{"formula": "Gd2CoAlO6", "sg": "P2_1/c", "xc": "PBE", "ΔE_f [eV atom⁻¹]": -2.73}
{"formula": "barium sulphite", "sg": "P2_1/m", "xc": "PBE", "net magnetic moment μ [Bohr magnetons per atom]": 0.00}
{"formula": "RbAgV2Se4", "sg": "R-3m", "xc": "r²SCAN", "density ρ [g/cm³]": 5.60, "energy relative to competing phases [meV atom⁻¹]": 121, "cohesive energy [eV atom⁻¹]": 3.73}
{"formula": "Ba18Dy7Ga5O36", "sg": "Amm2", "xc": "HSE06", "remark": "4f levels left out", "calculated electronic band gap [eV]": 3.90}
{"formula": "potassium tetrafluoropalladate(II)", "sg": "C2/m", "xc": "r²SCAN", "cell volume per atom [A^3/atom]": 17.1}
{"formula": "RbLi2YF6", "sg": "Pmma", "xc": "r²SCAN", "bulk modulus B [GPa]": 44}
{"formula": "Sr2AuP2", "sg": "P6_3/mmc", "xc": "PBE", "cell volume per atom [A^3/atom]": 25.4}
{"formula": "Rb2MgSiS4", "sg": "F222", "xc": "HSE06", "calculated electronic band gap [eV]": 4.25}
{"formula": "OsRhSb5Se", "sg": "P1", "xc": "r2SCAN+rVV10", "cell volume per atom [A^3/atom]": 24.2}
{"formula": "TiNI", "sg": "P3m1", "xc": "r2SCAN+rVV10", "density ρ [g/cm³]": 5.41, "energy relative to competing phases [meV atom⁻¹]": 453, "cohesive energy [eV atom⁻¹]": 4.66}
{"formula": "tetraphosphorus triselenide", "sg": "R3", "xc": "r2SCAN+rVV10", "net magnetic moment μ [Bohr magnetons per atom]": 0.00}
{"formula": "MnVF5", "sg": "C2/c", "xc": "r²SCAN", "ΔE_f [eV atom⁻¹]": -3.11}
{"formula": "Rb2SnTeO6", "sg": "P-31c", "xc": "r2SCAN+rVV10", "bulk modulus B [GPa]": 71}
{"formula": "AcSn2Br7", "sg": "P2_1/m", "xc": "r2SCAN+rVV10", "calculated electronic band gap [eV]": 2.49}
{"formula": "Li5Nd4LuSe2S8", "sg": "P-1", "xc": "HSE06", "remark": "4f levels left out", "calculated electronic band gap [eV]": 2.52}
{"formula": "RhSbAs", "sg": "P2_13", "xc": "PBE", "ΔE_f [eV atom⁻¹]": -0.35}
{"formula": "ZnHfN2", "sg": "Pmc21", "xc": "r²SCAN", "net magnetic moment μ [Bohr magnetons per atom]": 0.00}
{"formula": "K2MoCl4", "sg": "P4/mmm", "xc": "HSEsol", "ΔE_f [eV atom⁻¹]": -1.63}
{"formula": "MnTcO3", "sg": "R3c", "case": "double counting: following, kelvin: 600", "xc": "PBEsol+DMFT at 600 K", "magnetic-ion contribution to the states at the poorer edge of that gap [%]": 72}
{"formula": "Lu2CdTiO6", "sg": "Cm", "xc": "HSE06", "calculated electronic band gap [eV]": 4.32}
{"formula": "K4ZnP2", "sg": "R-3m", "case": "start: HSE06", "xc": "GW (G₀W₀@HSE06)", "calculated electronic band gap [eV]": 2.32}
{"formula": "PrAuSn", "sg": "P63mc", "xc": "r²SCAN", "cell volume per atom [A^3/atom]": 25.5}
{"formula": "Ti3Pd3AlSi2", "sg": "P-62m", "xc": "r²SCAN", "density ρ [g/cm³]": 6.70, "energy relative to competing phases [meV atom⁻¹]": 43, "cohesive energy [eV atom⁻¹]": 5.16, "DOS at the Fermi level [per eV per atom]": 0.56}
{"formula": "LaMnCoSi2", "sg": "I-4m2", "xc": "r²SCAN", "density ρ [g/cm³]": 5.96, "energy relative to competing phases [meV atom⁻¹]": 27, "cohesive energy [eV atom⁻¹]": 4.86, "DOS at the Fermi level [per eV per atom]": 0.17}
{"formula": "WNi2Ir", "sg": "I-4m2", "xc": "PBE", "cell volume per atom [A^3/atom]": 13.0}
{"formula": "TaNTe", "sg": "Pmmn", "xc": "r2SCAN+rVV10", "density ρ [g/cm³]": 8.44, "energy relative to competing phases [meV atom⁻¹]": 105, "cohesive energy [eV atom⁻¹]": 6.06, "DOS at the Fermi level [per eV per atom]": 0.15}
{"formula": "ThPtGe", "sg": "P63/mmc", "xc": "r²SCAN", "density ρ [g/cm³]": 12.66, "cohesive energy [eV atom⁻¹]": 6.36, "DOS at the Fermi level [per eV per atom]": 0.402}
{"formula": "Ta3ReS6", "sg": "Pm", "xc": "r²SCAN", "density ρ [g/cm³]": 8.80, "energy relative to competing phases [meV atom⁻¹]": 116, "cohesive energy [eV atom⁻¹]": 5.91, "DOS at the Fermi level [per eV per atom]": 0.29}
{"formula": "PtTh2F2", "sg": "P-3m1", "xc": "r2SCAN+rVV10", "net magnetic moment μ [Bohr magnetons per atom]": 0.00}
{"formula": "EuIrAs", "sg": "I4_1md", "xc": "r²SCAN", "calculated electronic band gap [eV]": 0.00}
{"formula": "face-centered cubic thorium(111)", "xc": "r²SCAN", "WF [eV]": 3.52, "experiment": "Th (Fm-3m): work function = 3.4 eV (Richardson-Dushman fit, thermionic emission)"}
{"formula": "V2OsSi", "sg": "P4_2/mmc", "xc": "r²SCAN", "density ρ [g/cm³]": 10.28, "cohesive energy [eV atom⁻¹]": 6.00, "DOS at the Fermi level [per eV per atom]": 0.63}